Computed values

- Ru-decorated Σ5 (210)[001] symmetric tilt GB in face-centred cubic Cu, replacing Cu, 3.5 solute atoms per nm²: r2SCAN + Landauer transport (remark: this method missed its lab check on pure metals' clean boundaries; what a magnetic solute adds depends strongly on the functional; the functionals differ on the solute's moment; may not be converged) RA of the spin-up channel alone 0.638 fΩ m², spin-down channel area-specific resistance 1.38 fΩ m²
- the hcp Ru(0001) / 45.6 O atoms per nm² / hcp Ru(0001) junction, listed from the bottom up, close-packed rows parallel: r2SCAN + Landauer transport (remark: this method missed its lab check on sharp joins of pure metals; an idealized interface; a lower structure may exist) RA of the spin-up channel alone 13.5 fΩ m², spin-down channel area-specific resistance 9.53 fΩ m²
- the Σ13 (320)[001] symmetric tilt grain boundary in CsCl-type RuAl: LDA + Landauer transport (remark: the same calculation in r2SCAN missed its lab check on pure metals' clean boundaries; may depend on the cell's size; its magnetic state is unsure) RA of the spin-up channel alone 2.04 fΩ m², spin-down channel area-specific resistance 2.04 fΩ m²